Simulation summary

LDA gives AgSrI5Br in P1 (remark: doubtful: it includes the strain energy of another functional's geometry) a heat of formation of -1.04 eV atom⁻¹. HSE06 predicts that Li2GeF6 in P-31m (remark: doubtful: it includes the strain energy of another functional's geometry) has a heat of formation of -2.84 eV atom⁻¹. LDA gives SrZnAsH in P3m1 a heat of formation of -0.79 eV atom⁻¹. LDA predicts that Na2Rb3I5 in Immm (remark: doubtful: it includes the strain energy of another functional's geometry) has a heat of formation of -1.63 eV atom⁻¹.